Relaxed structures from a DFT study of Ga on As's site at the As core of the perfect 60° dislocation in GaAs (F-43m)

They can include metastable forms and reference structures, such as a clean host or a free molecule. Learned potentials proposed many of the starting structures, and made any amorphous part.

The defect in the dipole's cell (As287Ga289, charge -1, net moment 1 μB), relaxed in r2SCAN:
576
Lattice="18.9511 -19.7375 -0.8986 22.6495 19.7375 0.508 0 0 16.0337" pbc="T T T"
As 24.82 -0.431 -0.22
As 23.014 -3.708 0.015
Ga 18.337 -2.878 0.002
Ga 25.32 -2.868 0.017
Ga 23.179 -6.171 0.144
As 16.1 -3.747 0.086
As 20.647 -16.86 0.208
Ga 23.025 -16.024 0.209
As 23.191 -13.557 0.236
As 25.606 -10.271 0.235
Ga 20.927 -9.452 0.221
As 20.872 -6.991 0.162
As 27.957 -6.915 0.211
Ga 16.264 -6.19 0.218
As 30.34 -3.432 0.188
Ga 11.612 -2.965 0.244
Ga 16.126 -16.042 0.264
As 16.28 -13.589 0.322
Ga 25.553 -12.76 0.259
Ga 18.581 -12.741 0.262
As 18.624 -10.285 0.262
Ga 27.951 -9.43 0.28
Ga 30.299 -5.982 0.282
Ga 14.076 -9.501 0.381
As 14.02 -7.085 0.377
As 11.787 -10.297 0.506
Ga 32.879 -2.735 0.497
Ga 9.46 -6.367 0.608
As 7.151 -7.062 0.714
As 9.466 -3.989 0.719
As 40.43 -0.438 0.66
As 33.516 -0.317 0.727
Ga 35.922 0.441 0.682
As 36.466 2.865 0.834
Ga 5.164 -2.857 0.874
Ga 1.196 0.442 1.048
Ga 32.135 3.962 1.009
Ga 34.443 7.035 0.958
As 5.712 -0.434 1.081
Ga 8.133 0.376 1.097
As 8.834 2.77 1.144
As 32.13 6.352 1.061
As 29.897 3.112 1.161
Ga 29.808 10.271 1.16
Ga 11.378 3.516 1.312
As 11.317 6.044 1.276
Ga 13.663 6.947 1.345
Ga 27.559 7.073 1.25
As 13.661 9.462 1.287
As 27.516 9.491 1.261
Ga 25.328 13.59 1.342
Ga 25.449 3.739 1.418
As 18.412 6.161 1.419
As 25.312 6.184 1.359
Ga 20.717 6.987 1.413
As 20.672 9.448 1.383
Ga 16.007 10.283 1.358
Ga 22.975 10.282 1.356
As 23.026 12.739 1.382
As 16.065 12.768 1.36
Ga 18.425 13.562 1.401
As 25.497 16.043 1.421
As 16.265 2.852 1.485
As 23.212 2.86 1.515
Ga 18.566 3.695 1.508
As 18.623 16.023 1.459
Ga 20.995 16.864 1.467
As 14.424 -0.515 1.573
Ga 16.661 0.396 1.678
Ga 23.621 0.421 1.744
As 21.367 -0.439 1.766
As 28.271 -0.356 1.782
As 19.518 -3.715 2.027
Ga 21.794 -2.881 1.991
Ga 30.276 0.891 2.043
As 26.604 -3.653 2.064
Ga 14.901 -2.922 2.054
Ga 28.951 -2.764 2.124
Ga 19.539 -16.024 2.22
Ga 22.041 -12.734 2.241
As 22.093 -10.268 2.228
Ga 24.423 -9.451 2.23
As 17.418 -7.011 2.222
As 24.388 -6.976 2.164
Ga 19.696 -6.17 2.157
Ga 26.714 -6.132 2.191
As 17.205 -16.888 2.255
As 19.712 -13.565 2.259
Ga 15.183 -12.741 2.341
As 29.118 -10.303 2.307
Ga 17.483 -9.458 2.27
As 31.476 -6.879 2.318
As 12.698 -3.817 2.279
As 15.205 -10.309 2.368
Ga 12.855 -6.234 2.366
Ga 10.639 -9.518 2.53
Ga 33.855 -6.116 2.46
As 34.019 -3.635 2.508
As 10.608 -7.118 2.583
Ga 36.453 -2.862 2.57
Ga 6.075 -6.21 2.745
As 36.981 -0.433 2.676
Ga 39.359 0.417 2.674
As 6.163 -3.777 2.846
Ga 8.47 -3.11 2.765
Ga 32.57 0.72 2.771
Ga 35.461 3.782 2.859
As 35.54 6.205 2.94
As 2.271 -0.415 3.045
As 33.17 3.078 2.981
As 9.083 -0.74 3.063
Ga 4.647 0.436 3.079
As 5.21 2.865 3.108
Ga 7.657 3.629 3.146
Ga 30.995 7.114 3.089
As 30.965 9.516 3.142
Ga 28.764 3.907 3.181
As 7.762 6.12 3.171
As 28.716 6.315 3.237
As 12.681 2.724 3.346
Ga 10.137 6.912 3.26
Ga 12.489 10.332 3.272
Ga 26.394 10.307 3.282
As 26.425 12.743 3.327
As 26.6 2.914 3.428
Ga 15 3.652 3.448
As 14.884 6.135 3.372
As 21.885 6.161 3.422
Ga 17.213 6.974 3.41
Ga 24.164 7.007 3.368
As 17.182 9.45 3.37
As 24.113 9.456 3.352
Ga 19.511 10.267 3.387
As 19.572 12.731 3.402
Ga 21.9 13.565 3.397
Ga 24.429 16.89 3.441
Ga 13.181 0.257 3.489
As 19.77 2.861 3.537
Ga 22.044 3.704 3.504
As 22.096 16.022 3.461
As 17.89 -0.44 3.729
Ga 20.154 0.412 3.725
Ga 27.045 0.496 3.735
As 24.82 -0.43 3.79
As 23.014 -3.706 4.024
Ga 18.321 -2.876 4.002
Ga 25.32 -2.867 4.025
As 16.08 -3.746 4.079
As 20.651 -16.86 4.215
Ga 23.03 -16.026 4.215
As 23.192 -13.559 4.245
As 25.608 -10.275 4.245
Ga 20.927 -9.45 4.228
As 20.873 -6.99 4.169
As 27.956 -6.915 4.221
Ga 16.257 -6.188 4.221
Ga 23.179 -6.169 4.152
As 30.339 -3.432 4.196
Ga 16.125 -16.042 4.271
As 16.281 -13.59 4.327
Ga 25.555 -12.766 4.271
Ga 18.58 -12.739 4.269
As 18.624 -10.283 4.269
Ga 27.951 -9.431 4.292
Ga 30.299 -5.983 4.292
Ga 14.065 -9.475 4.373
As 14 -7.05 4.357
Ga 11.656 -3.035 4.357
As 11.161 -0.656 4.383
As 11.783 -10.288 4.511
Ga 32.877 -2.736 4.505
Ga 9.474 -6.365 4.619
As 7.162 -7.048 4.728
As 9.475 -3.98 4.742
As 40.435 -0.439 4.669
As 33.513 -0.318 4.734
Ga 35.917 0.442 4.688
As 36.465 2.865 4.841
Ga 5.176 -2.86 4.878
Ga 32.136 3.965 5.017
Ga 34.444 7.042 4.964
As 5.733 -0.446 5.072
Ga 8.169 0.327 5.061
Ga 1.205 0.441 5.057
As 32.131 6.356 5.069
As 8.834 2.744 5.151
As 29.899 3.114 5.17
Ga 29.816 10.281 5.17
Ga 11.364 3.461 5.306
As 11.318 6.01 5.279
Ga 27.562 7.079 5.258
As 13.658 9.451 5.295
As 27.523 9.499 5.27
Ga 25.332 13.59 5.348
Ga 25.449 3.742 5.427
As 18.408 6.155 5.428
As 25.315 6.188 5.368
Ga 13.654 6.932 5.353
Ga 20.714 6.984 5.421
As 20.671 9.445 5.391
Ga 16.003 10.276 5.366
Ga 22.975 10.281 5.364
As 23.028 12.738 5.39
As 16.064 12.762 5.368
Ga 18.423 13.558 5.409
As 25.507 16.041 5.426
As 16.257 2.84 5.494
As 23.212 2.861 5.523
Ga 18.559 3.69 5.516
As 18.623 16.021 5.467
Ga 20.996 16.863 5.476
As 14.45 -0.532 5.611
Ga 16.682 0.392 5.697
As 21.356 -0.439 5.771
As 28.275 -0.355 5.788
Ga 23.614 0.421 5.751
As 19.511 -3.714 6.028
Ga 21.789 -2.88 5.996
As 26.604 -3.652 6.072
Ga 14.932 -2.93 6.079
Ga 28.952 -2.763 6.132
Ga 30.278 0.893 6.051
Ga 19.537 -16.021 6.224
Ga 22.039 -12.731 6.246
As 22.093 -10.266 6.234
Ga 24.423 -9.45 6.236
As 17.415 -7.01 6.225
As 24.388 -6.975 6.171
Ga 19.694 -6.169 6.162
Ga 26.714 -6.13 6.199
As 17.205 -16.89 6.259
As 19.711 -13.563 6.265
Ga 15.182 -12.737 6.34
As 29.118 -10.317 6.314
Ga 17.481 -9.458 6.276
As 31.474 -6.885 6.325
As 15.2 -10.303 6.358
Ga 12.872 -6.276 6.39
As 12.749 -3.863 6.357
Ga 10.639 -9.521 6.541
Ga 33.852 -6.12 6.467
As 34.015 -3.638 6.514
As 10.612 -7.121 6.598
Ga 36.448 -2.864 6.575
As 36.974 -0.435 6.68
Ga 39.348 0.416 6.674
Ga 6.076 -6.207 6.759
Ga 8.467 -3.092 6.797
Ga 32.572 0.721 6.78
As 6.164 -3.775 6.86
Ga 35.462 3.783 6.865
As 35.54 6.207 6.946
As 33.171 3.079 6.988
As 9.066 -0.727 7.121
As 2.289 -0.415 7.051
Ga 4.678 0.429 7.08
As 5.211 2.861 7.116
Ga 30.996 7.114 7.097
Ga 7.658 3.608 7.156
Ga 28.765 3.908 7.189
As 7.764 6.104 7.18
As 28.716 6.316 7.246
As 30.966 9.516 7.152
Ga 10.141 6.89 7.263
Ga 12.487 10.324 7.279
Ga 26.395 10.308 7.29
As 26.427 12.744 7.336
As 12.672 2.707 7.355
As 26.601 2.914 7.436
As 14.88 6.125 7.38
As 21.884 6.16 7.43
Ga 17.208 6.968 7.419
Ga 24.163 7.007 7.376
As 17.18 9.444 7.379
As 24.114 9.456 7.36
Ga 19.509 10.264 7.395
As 19.572 12.729 7.409
Ga 21.901 13.564 7.404
Ga 24.438 16.89 7.446
Ga 13.16 0.243 7.508
As 19.767 2.859 7.545
Ga 14.992 3.639 7.458
Ga 22.042 3.703 7.513
As 22.102 16.022 7.468
Ga 20.154 0.411 7.738
Ga 27.046 0.496 7.74
As 17.892 -0.445 7.75
As 24.822 -0.43 7.793
As 23.013 -3.707 8.028
Ga 18.335 -2.881 8.015
Ga 25.319 -2.867 8.032
As 16.097 -3.751 8.103
As 20.645 -16.859 8.218
Ga 23.023 -16.02 8.218
As 23.189 -13.555 8.249
As 25.607 -10.274 8.25
Ga 20.927 -9.451 8.235
As 20.872 -6.99 8.174
As 27.956 -6.916 8.227
Ga 16.267 -6.194 8.233
Ga 23.179 -6.169 8.158
As 30.339 -3.432 8.204
Ga 16.127 -16.044 8.274
As 16.282 -13.592 8.327
Ga 25.553 -12.764 8.273
Ga 18.581 -12.741 8.276
As 18.624 -10.284 8.274
Ga 27.951 -9.433 8.295
Ga 30.298 -5.983 8.298
Ga 14.075 -9.504 8.38
As 14.02 -7.086 8.367
Ga 11.651 -3.05 8.393
As 11.154 -0.676 8.432
As 11.785 -10.294 8.521
Ga 32.877 -2.735 8.513
Ga 9.474 -6.373 8.635
As 7.162 -7.053 8.739
As 40.42 -0.439 8.666
As 33.515 -0.318 8.742
Ga 35.92 0.441 8.697
As 9.47 -3.989 8.763
As 36.466 2.865 8.848
Ga 5.175 -2.859 8.894
Ga 1.181 0.444 9.043
Ga 32.136 3.962 9.025
Ga 34.443 7.037 8.973
As 5.726 -0.446 9.099
Ga 8.174 0.318 9.134
As 32.131 6.352 9.077
As 8.829 2.739 9.177
As 29.899 3.112 9.177
Ga 29.815 10.277 9.179
Ga 11.359 3.441 9.322
As 11.318 5.997 9.291
Ga 27.562 7.078 9.267
As 13.656 9.446 9.304
As 27.522 9.497 9.279
Ga 25.45 3.742 9.434
As 18.405 6.151 9.437
As 25.315 6.188 9.375
Ga 13.652 6.925 9.362
Ga 20.711 6.981 9.429
As 20.669 9.443 9.399
Ga 16.001 10.273 9.374
Ga 22.973 10.28 9.372
As 23.027 12.737 9.398
As 16.061 12.759 9.375
Ga 18.421 13.557 9.415
Ga 25.331 13.588 9.357
As 25.506 16.039 9.436
As 16.252 2.832 9.505
As 23.214 2.861 9.53
Ga 18.555 3.684 9.525
As 18.618 16.02 9.472
Ga 20.989 16.862 9.477
As 14.424 -0.539 9.655
Ga 16.667 0.381 9.713
As 21.37 -0.439 9.774
As 28.272 -0.356 9.796
Ga 23.624 0.422 9.756
As 19.521 -3.717 10.04
Ga 21.796 -2.881 10.005
As 26.603 -3.653 10.079
Ga 14.941 -2.934 10.1
Ga 28.951 -2.764 10.14
Ga 30.277 0.89 10.06
Ga 19.538 -16.024 10.233
As 22.092 -10.267 10.243
Ga 24.422 -9.451 10.243
As 17.423 -7.013 10.237
As 24.387 -6.976 10.178
Ga 19.7 -6.171 10.171
Ga 26.713 -6.132 10.206
As 17.204 -16.886 10.268
As 19.71 -13.565 10.274
Ga 15.187 -12.754 10.346
Ga 22.039 -12.733 10.256
As 29.118 -10.311 10.318
Ga 17.485 -9.462 10.285
As 31.475 -6.881 10.332
As 12.775 -3.92 10.347
As 15.211 -10.325 10.363
Ga 12.881 -6.325 10.39
Ga 33.853 -6.117 10.474
As 34.018 -3.636 10.522
Ga 10.638 -9.531 10.551
As 10.61 -7.133 10.612
Ga 36.452 -2.862 10.584
As 36.98 -0.433 10.69
Ga 39.357 0.418 10.686
Ga 6.076 -6.211 10.769
Ga 8.474 -3.104 10.828
Ga 32.571 0.719 10.788
As 6.165 -3.779 10.872
Ga 35.462 3.78 10.873
As 2.233 -0.414 11.042
Ga 4.588 0.448 11.05
As 33.171 3.077 10.996
As 35.541 6.202 10.954
As 5.197 2.866 11.117
Ga 30.994 7.108 11.106
As 9.057 -0.74 11.219
Ga 7.649 3.625 11.167
Ga 28.764 3.904 11.197
As 7.758 6.117 11.184
As 30.963 9.508 11.16
As 28.714 6.312 11.254
Ga 10.136 6.9 11.263
Ga 12.487 10.329 11.285
Ga 26.394 10.307 11.299
As 26.425 12.743 11.345
As 12.666 2.695 11.385
As 26.599 2.912 11.444
As 14.878 6.12 11.389
As 21.886 6.161 11.437
Ga 17.207 6.966 11.428
Ga 24.164 7.007 11.383
As 17.178 9.443 11.386
As 24.113 9.456 11.367
Ga 19.507 10.263 11.403
As 19.567 12.728 11.416
Ga 21.894 13.562 11.41
Ga 24.416 16.887 11.445
Ga 14.993 3.634 11.474
Ga 22.045 3.705 11.519
As 22.086 16.02 11.471
Ga 13.235 0.257 11.623
As 19.772 2.86 11.551
As 17.919 -0.444 11.745
Ga 20.174 0.413 11.739
As 24.821 -0.431 11.804
Ga 27.046 0.495 11.75
As 23.015 -3.708 12.039
Ga 18.342 -2.88 12.024
Ga 25.321 -2.868 12.041
As 16.105 -3.749 12.118
As 20.646 -16.86 12.231
Ga 23.023 -16.025 12.229
Ga 20.927 -9.452 12.245
As 20.873 -6.991 12.186
As 27.956 -6.915 12.235
Ga 16.27 -6.196 12.241
Ga 23.179 -6.17 12.168
As 30.34 -3.432 12.212
Ga 16.126 -16.042 12.288
As 16.28 -13.589 12.344
As 23.19 -13.558 12.26
Ga 25.552 -12.76 12.282
Ga 18.581 -12.742 12.286
As 18.624 -10.286 12.286
As 25.605 -10.271 12.259
Ga 27.951 -9.432 12.303
Ga 30.299 -5.983 12.306
Ga 14.084 -9.531 12.382
As 14.038 -7.122 12.362
Ga 11.692 -3.206 12.399
As 11.787 -10.302 12.53
Ga 32.878 -2.735 12.521
As 11.237 -0.825 12.458
As 7.154 -7.066 12.748
Ga 9.468 -6.391 12.653
As 40.429 -0.438 12.684
Ga 35.921 0.441 12.705
As 9.459 -4.01 12.792
As 33.515 -0.318 12.751
Ga 5.142 -2.862 12.886
As 36.466 2.865 12.858
Ga 32.135 3.96 13.034
Ga 34.443 7.031 12.981
As 5.606 -0.43 13.05
Ga 7.975 0.344 13.102
Ga 1.196 0.443 13.071
As 32.13 6.349 13.085
As 8.8 2.732 13.173
As 29.898 3.109 13.186
Ga 29.81 10.266 13.188
Ga 11.352 3.478 13.334
As 11.313 6.02 13.292
Ga 27.56 7.073 13.275
As 13.657 9.455 13.309
As 27.517 9.491 13.287
Ga 25.449 3.739 13.443
As 18.411 6.16 13.445
As 25.312 6.184 13.384
Ga 13.656 6.937 13.368
Ga 20.716 6.986 13.436
As 20.67 9.446 13.407
Ga 16.004 10.279 13.381
Ga 22.973 10.28 13.379
As 23.021 12.736 13.404
As 16.063 12.764 13.383
Ga 18.423 13.56 13.424
Ga 25.321 13.587 13.362
As 25.481 16.038 13.435
As 16.266 2.842 13.515
As 23.213 2.86 13.539
Ga 18.565 3.694 13.53
As 18.621 16.022 13.482
Ga 20.993 16.864 13.49
As 14.496 -0.496 13.713
Ga 16.726 0.391 13.71
As 21.365 -0.439 13.788
As 28.273 -0.357 13.806
Ga 23.62 0.42 13.767
Ga 21.796 -2.881 14.015
As 19.52 -3.715 14.052
As 26.604 -3.653 14.089
Ga 14.929 -2.924 14.1
Ga 28.951 -2.765 14.149
Ga 30.278 0.889 14.07
Ga 19.538 -16.024 14.245
As 17.419 -7.013 14.249
As 24.387 -6.975 14.188
Ga 19.697 -6.17 14.183
Ga 26.714 -6.131 14.215
As 17.204 -16.887 14.28
As 19.711 -13.565 14.284
Ga 22.04 -12.733 14.265
As 22.092 -10.268 14.253
As 29.118 -10.306 14.328
Ga 17.483 -9.461 14.296
Ga 24.422 -9.45 14.253
As 31.476 -6.88 14.341
Ga 15.184 -12.743 14.365
As 15.204 -10.311 14.39
Ga 12.907 -6.372 14.386
As 12.808 -3.99 14.379
Ga 33.854 -6.116 14.484
As 34.018 -3.636 14.532
Ga 10.636 -9.536 14.559
As 10.619 -7.143 14.62
Ga 36.452 -2.862 14.594
As 36.979 -0.433 14.7
Ga 39.355 0.417 14.698
Ga 6.05 -6.232 14.772
Ga 8.385 -3.101 14.826
Ga 32.573 0.719 14.797
As 6.103 -3.805 14.866
Ga 35.462 3.78 14.884
As 33.171 3.077 15.006
As 35.541 6.203 14.965
As 8.79 -0.704 15.092
As 2.267 -0.414 15.072
Ga 4.643 0.441 15.106
As 5.203 2.868 15.133
Ga 30.993 7.105 15.114
Ga 11.163 -0.825 15.156
Ga 7.648 3.63 15.165
Ga 28.763 3.903 15.206
As 7.759 6.12 15.195
As 30.962 9.504 15.169
As 28.713 6.31 15.262
Ga 10.135 6.907 15.274
Ga 12.488 10.331 15.294
Ga 26.385 10.297 15.307
As 12.71 2.839 15.387
As 14.904 6.173 15.395
As 21.883 6.159 15.446
Ga 17.228 6.998 15.435
Ga 24.161 7.003 15.392
As 17.191 9.467 15.395
As 24.106 9.45 15.376
Ga 19.518 10.277 15.412
As 19.575 12.739 15.426
As 26.405 12.729 15.351
Ga 21.902 13.569 15.421
As 26.598 2.911 15.453
Ga 15.036 3.702 15.479
Ga 22.044 3.704 15.528
As 22.095 16.025 15.485
Ga 24.428 16.891 15.464
Ga 13.147 0.401 15.574
As 19.771 2.86 15.56
As 17.913 -0.441 15.77
Ga 20.169 0.414 15.758
Ga 27.045 0.494 15.759
